Compound; Space group; Case; Method; Remark; Result
zinc blende InP; F-43m; phosphorus-on-indium antisite defect; HSE; -; "zero-phonon line (ZPL) for hole capture at q = +1 0.89 eV; lattice relaxation energy for hole capture by the +1 charge state 0.31 eV; mean phonon energy Eph for capture of a hole by the +1 charge state 31 meV; lower bound on the Huang–Rhys factor S for hole capture in charge state +1 10.0; classical barrier for nonradiative hole capture in charge state +1 0.28 eV; peak photon energy emitted if hole capture by the +1 charge state is radiative 0.58 eV"
matlockite-type SrClF; P4/nmm; interstitial H; r2SCAN with HSE06 band edges; further charges may be stable; "zero-phonon line (ZPL) for hole capture at q = -1 4.50 eV; lattice relaxation energy for hole capture by the -1 charge state 1.48 eV; mean phonon energy Eph for capture of a hole by the -1 charge state 40 meV; lower bound on the Huang–Rhys factor S for hole capture in charge state -1 37.3; classical barrier for nonradiative hole capture in charge state -1 1.54 eV; peak photon energy emitted if hole capture by the -1 charge state is radiative 3.02 eV"
ZrW2O8; P213; W on Zr's site; r2SCAN with HSE06 band edges; further charges may be stable; "zero-phonon line (ZPL) for hole capture at q = +1 3.09 eV; lattice relaxation energy for hole capture by the +1 charge state 0.70 eV; mean phonon energy Eph for capture of a hole by the +1 charge state 108 meV; classical barrier for nonradiative hole capture in charge state +1 2.06 eV; peak photon energy emitted if hole capture by the +1 charge state is radiative 2.39 eV; full width at half maximum of the emission band at 300 K for hole capture at charge +1 0.66 eV"
monoclinic AlNbO4; -; niobium-on-aluminum antisite defect; r2SCAN with HSE06 band edges; -; "zero-phonon line (ZPL) for hole capture at q = +1 3.51 eV; lattice relaxation energy for hole capture by the +1 charge state 0.45 eV; mean phonon energy Eph for capture of a hole by the +1 charge state 90 meV; peak photon energy emitted if hole capture by the +1 charge state is radiative 3.05 eV; full width at half maximum of the emission band at 300 K for hole capture at charge +1 0.49 eV"
Bi25 Ga1 O39; P1; tin incorporated on the bismuth sublattice, site 1a at 0.25 0.07 0.58; r2SCAN with HSE06 band edges; -; "zero-phonon energy for electron capture at a centre of charge 0 2.14 eV; relaxation energy for electron capture in charge state 0 0.76 eV; mean energy of the phonons coupled to electron capture by a center of charge 0 51 meV; Huang–Rhys factor (lower bound) for electron capture in the 0 charge state 14.9; classical barrier for nonradiative electron capture in the 0 charge state 0.63 eV; emission peak energy for radiative electron capture in charge state 0 1.38 eV"
aragonite-type SrCO3; -; sulfur incorporated on the oxygen sublattice, site 4c at 0.1 0.25 0.59; r2SCAN with HSE06 band edges; further charges may be stable; "zero-phonon energy for electron capture at a centre of charge +1 5.08 eV; relaxation energy for electron capture in charge state +1 1.04 eV; mean energy of the phonons coupled to electron capture by a center of charge +1 75 meV; Huang–Rhys factor (lower bound) for electron capture in the +1 charge state 13.9; classical barrier for nonradiative electron capture in the +1 charge state 3.92 eV; emission peak energy for radiative electron capture in charge state +1 4.04 eV"
Au2 Ba1 O4; I4_1/a; barium interstitial; r2SCAN with HSE06 band edges; further charges may be stable; "zero-phonon energy for electron capture at a centre of charge +1 1.86 eV; relaxation energy for electron capture in charge state +1 0.35 eV; mean energy of the phonons coupled to electron capture by a center of charge +1 39 meV; emission peak energy for radiative electron capture in charge state +1 1.51 eV; emission bandwidth at 300 K for electron capture by a center of charge +1 0.34 eV"
orthorhombic Y2W3O12; Pbcn; tungsten-on-yttrium antisite defect; r2SCAN with HSE06 band edges; further charges may be stable; "zero-phonon energy for electron capture at a centre of charge +2 3.12 eV; relaxation energy for electron capture in charge state +2 0.66 eV; mean energy of the phonons coupled to electron capture by a center of charge +2 102 meV; emission peak energy for radiative electron capture in charge state +2 2.46 eV; emission bandwidth at 300 K for electron capture by a center of charge +2 0.62 eV"
Bi2 O10 Te2 W1; C2/c; tin incorporated on the bismuth sublattice; r2SCAN+rVV10 with HSE06 band edges; -; "zero-phonon line (ZPL) for hole capture at q = -1 1.98 eV; lattice relaxation energy for hole capture by the -1 charge state 0.86 eV; mean phonon energy Eph for capture of a hole by the -1 charge state 52 meV; lower bound on the Huang–Rhys factor S for hole capture in charge state -1 16.7; classical barrier for nonradiative hole capture in charge state -1 0.37 eV; peak photon energy emitted if hole capture by the -1 charge state is radiative 1.12 eV"
Ga1 In1 O4 Zn1; R3m; iridium incorporated on the zinc sublattice; r2SCAN with HSE06 band edges; further charges may be stable; "zero-phonon line (ZPL) for hole capture at q = +2 1.51 eV; lattice relaxation energy for hole capture by the +2 charge state 0.93 eV; mean phonon energy Eph for capture of a hole by the +2 charge state 55 meV; lower bound on the Huang–Rhys factor S for hole capture in charge state +2 16.8; classical barrier for nonradiative hole capture in charge state +2 0.09 eV"
β-Ca3Al2N4; -; nitrogen-on-aluminum antisite defect; r2SCAN with HSE06 band edges; -; "zero-phonon line (ZPL) for hole capture at q = -1 1.87 eV; lattice relaxation energy for hole capture by the -1 charge state 0.80 eV; mean phonon energy Eph for capture of a hole by the -1 charge state 73 meV; lower bound on the Huang–Rhys factor S for hole capture in charge state -1 10.9; classical barrier for nonradiative hole capture in charge state -1 0.36 eV; peak photon energy emitted if hole capture by the -1 charge state is radiative 1.08 eV"
CuPt-ordered GaAlAs2; R3m; interstitial Al; r2SCAN with HSE06 band edges; -; "zero-phonon energy for electron capture at a centre of charge +3 1.00 eV; relaxation energy for electron capture in charge state +3 0.08 eV; emission peak energy for radiative electron capture in charge state +3 0.92 eV; emission bandwidth at 300 K for electron capture by a center of charge +3 0.15 eV"